bulk InSb (F-43m) in which 1.56% of the antimony sites are occupied by carbon (impurity density 2.3×10²⁰ cm⁻³), periodic doping, neutral charge state, lattice vectors held at pristine r2SCAN+rVV10 values, SOC off by LAK on r2SCAN geometries (remark: the same calculation in HSE06 missed its lab check) => computed dopant-induced band-gap change ΔE_g between host-derived band edges -0.140 eV
reaction Ni(CH2CHCH2)2(g) + 3 [Al(CH3)2Cl]2(g) + 5/2 H2(g) → NiAl(s) + 2 Al(CH2CHCH2)(CH3)2(g) + 3 Al(CH3)Cl2(g) + 5 CH4(g) by optB88-vdW//rev-vdW-DF2 (remark: this method missed its lab check, putting depositions too far uphill) => reaction energy without zero-point or thermal corrections -0.71 eV, reaction free energy at 200 °C with each gas at 1 bar -2.97 eV, reaction free energy at 300 °C with each gas at 1 bar -3.48 eV, reaction free energy at 400 °C with each gas at 1 bar -3.97 eV
hydroxylated m-HfO2(-111) termination (per nm²: 2.3 terminal OH, 2.3 μ-OH, 2.3 H2O), surface O atom (bonded to H and 3 Hf; donating an H bond to O; 1.4 Å below the adsorbate-free surface's top heavy atom) beside reacted hexafluoroacetylacetone (enol) (split into C5HF6O2 (on Hf) and H (on O)), θ = 0.76 nm⁻² by r2SCAN+rVV10 (remark: other products may be lower) => d(O–H) 1.00 Å, O-Hf bond length (min) 2.14 Å, longest O–Hf bond 2.36 Å, H···O distance of the donated hydrogen bond 1.56 Å
bulk GaSb (F-43m) in which 1.56% of the antimony sites are occupied by tellurium (impurity density 2.7×10²⁰ cm⁻³), periodic doping, neutral charge state, lattice vectors held at pristine r2SCAN+rVV10 values, SOC off by DFT-r2SCAN (remark: the same calculation in HSE06 missed its lab check) => increase in the optical gap ΔE_g,opt (undoped host, rigid bands, equal electron density) 0.456 eV, optical mass m_opt of the unperturbed host bands filled to the same electron concentration 0.153 m0, unscreened plasma frequency ħω_p (rigid-band model of the undoped host, same electron density) 1.58 eV
interstitial H in non-crystalline Sn-Zn oxide of metal ratio Sn:Zn = 1:2, E_F = E_CBM, μ = ½E(H2) by DFT-r2SCAN (remark: a learned potential made the glass; not checked against measurements) => site-to-site standard deviation of the formation energy in charge state +1 0.18 eV
single O atom inserted into amorphous Ru46W28N26, one amorphous cell, bottleneck saddle of the minimum-barrier percolation path, W 1.95 Å, Ru 1.98 Å, Ru 2.00 Å nearby, zero-point energy excluded by RPBE on rescaled r2SCAN geometries (remark: not checked against measurements; for H in metallic glasses such barriers are mostly above the measured ones; a learned potential made the glass) => per-atom permeation barrier with respect to gaseous triplet O2 0.27 eV
H–Si(100)(2×1) with one Si–H bond per dimer atom, band of the wag of CH2 bonded to C and Si (mixed with the rock of CH3 bonded to C; one mode per cell) at the reacting site after the step Si-H* + Si(nPr)Cl3 → Si-Si(nPr)Cl2* + HCl, 1.2 nm² surface cell by DFT-PBEsol (remark: not checked against measurements; the product may have lower forms) => surface-normal component of the infrared intensity per cell 0.6 km/mol
aqueous cleavage of the Si-O bond of Si(OH)2F-OH by HF2⁻ with NH4⁺, associative reaction path, 1 M etchant as a preformed complex, 3 added explicit waters by ωB97M-V/SMD//B3LYP-D4 (remark: this method missed its lab check; the change with temperature is unreliable) => overall free-energy barrier ΔG‡ (80 °C, largest climb from the reactants or any earlier minimum) 39.9 kJ mol⁻¹, base-10 logarithm of the per-bond Eyring rate in s⁻¹ at 80 °C and a pre-associated etchant concentration of 1 mol L⁻¹ 7.0
Cl/Rh(100) adlayer system with atomic Cl, supercell area of 1.16 nm² by rev-vdW-DF2 => work function at a coverage of 0.9 per nm² 5.31 eV, layer-averaged Bader charge of the adsorbates at a surface density of 0.9 nm⁻² -0.39 e, work function at a coverage of 3.4 per nm² 5.10 eV, layer-averaged Bader charge of the adsorbates at a surface density of 3.4 nm⁻² -0.39 e, work function at a coverage of 5.2 per nm² 5.30 eV, layer-averaged Bader charge of the adsorbates at a surface density of 5.2 nm⁻² -0.39 e
am-Ga2O3, O atom (bonded to 3 Ga; 3.29 Å from the defect) at an O vacancy holding two H (charge +2; as one H on metal and a hydroxyl; the missing O was bonded to 3 Ga; nearest metals Ga at 1.7 Å, Ga at 2.1 Å, Ga at 2.9 Å, Ga at 3.3 Å and Ga at 3.4 Å) by LAK on r2SCAN geometries (remark: such values missed their lab check; a learned potential made the glass) => nuclear quadrupole coupling constant C_Q of ¹⁷O 2.95 MHz
GaN (P63mc) at a doping level of 2.7×10²¹ cm⁻³ (6.25% substitution of N by Sn), periodic dopants in charge state q = 0, undoped lattice parameters from r2SCAN, w/o SOC by DFT-r2SCAN (remark: not checked against measurements) => computed average energy above E_V of the second-lowest majority-spin defect band in the gap 1.61 eV, computed E_min − E_VBM of the second-lowest majority-spin impurity band in the gap 1.36 eV, computed top edge of the second-lowest spin-majority impurity band in the band gap relative to the valence band maximum 2.87 eV, electron occupancy of the next-to-lowest majority-spin impurity band in the gap 98 %, percentage of the second-lowest majority-spin gap impurity band residing on the Sn atom 34 %, fraction of the second-lowest majority-spin in-gap impurity band localized on the neighbors of Sn 24 %
InMe3 adsorbed on Pt(111), with a quarter layer of O in fcc hollows (2×2), coverage 0.94 per nm², intact by r2SCAN+rVV10 (remark: at best metastable, as a reacted form is lower in r2SCAN+rVV10) => surface deformation energy 0.01 eV, energy cost of distorting the adsorbate from its free geometry to its adsorbed geometry 0.12 eV, interaction energy of the deformed adsorbate and surface -1.27 eV, ΔE_c,nl on adsorption (nonlocal dispersion term) -0.64 eV
Ni-Al compound Ni2Al3 (P-3m1), vacancy-assisted Ag migration, on the Al sublattice, in a pair with one Al vacancy by DFT-r2SCAN => Bader charge on Ag at the saddle point -0.67 e, Ag magnetic moment at the saddle point 0 μ_B, defect relaxation volume in the saddle-point configuration 1.5 Å3, shortest Ag–Ni separation in the transition-state geometry 2.53 Å, shortest Ag–Al separation in the transition-state geometry 2.67 Å
clean monoclinic ZrO2(-111) surface, Cl atom (bonded to Si, and to Zr of the surface; one of 2 alike) of intact adsorbed SiCl4, θ = 0.75 nm⁻² by r2SCAN+rVV10 (remark: at best metastable, as a reacted form is lower) => d(Cl–Si) 2.20 Å, Cl–Zr(surf) bond length 2.90 Å, z − z(top heavy atom of the adsorbate-free surface) 1.3 Å
nickel silicide NiSi (Pnma), point defect Nb(Si) by RPBE on r2SCAN geometries (remark: not checked against measurements) => solution energy of Nb relative to bulk Nb and bulk Si 1.74 eV
clean Ta(110), ordered monolayer of the phosphonic acid C12H24F3O3P (R-PO(OH)2 → RPO3H* + ½ H2, R = 12,12,12-trifluorododecyl), 1-molecule cell, 3.26 molecules/nm² by rev-vdW-DF2 (remark: this kind of calculation missed its lab check; such tilts were far too large) => chain tilt angle from the surface normal 54 °